According to HSE, Y2LaSi6 (P6/mmm, No. 191) (at the lattice parameters of Ca2LaSi6) has a calculated bandgap energy of 0.0 eV.
According to PET-OMat-S (machine-learned potential), Au2Ga (P6_3/mmc, No. 194) has an elastic stiffness coefficient c44 of 47.28 GPa and a Poisson's ratio νH in the Hill approximation of 0.420.
At the r2SCAN+D3(BJ)-ATM level, AgCd2AlTe4 (I-42m) (+1.5% biaxial strain in the (001) plane) shows a cell volume per atom of 33 Å3/atom.
According to r²SCAN, Fr2CsAuF6 (Fm-3m, No. 225) has a cell volume per atom of 23 Å3/atom.
At the PET-OMAD-S (machine-learned potential) level, ordered HgS0.75Te0.25 (R3m, No. 160) shows a lowest zone-center optical phonon frequency (negative if imaginary) of 15.20 1/cm.
At the LDA level, SrNbNiAs2 (I-4m2) (remark: doubtful: it includes the strain energy of another functional's geometry) shows a ΔHf of -0.7 eV per atom.
At the HLE16 level, CaP4 (P2_1/c, No. 14) shows an electron effective mass m* of 1.55 m0.
At the r²SCAN level, Cs5F4Cl (C2/m, No. 12) (+2.25% shear deformation between [100] and [010]) shows an average nearest-neighbor distance of 2.999 Å, a smallest first-neighbour distance of fluorine of 2.920 Å and a maximum first-shell bond length around fluorine of 3.346 Å.
According to GGA-PBEsol, GeCu2O4 (C2/c, No. 15) has a lowest zone-center optical phonon frequency (negative if imaginary) of 96.10 1/cm.
According to GGA-PBEsol, TiSiO4 (F-43m) has a Poisson's ratio νH in the Hill approximation of 0.397, a vL (polycrystal) of 8.968 km s⁻¹, a vt (polycrystal) of 3.701 km s⁻¹ and a θD^el of 455.0 K.
At the GGA-PBEsol level, ordered In0.25Ga0.75N (R3m, No. 160) (remark: doubtful) shows an average ε∞ of 7.171 and a n∞ (orientational average) of 2.678.
According to SevenNet-l3i5 (machine-learned potential), SrPt2Cd3 (P6/mmm, No. 191) has a lowest zone-center optical phonon frequency (negative if imaginary) of 26.28 1/cm.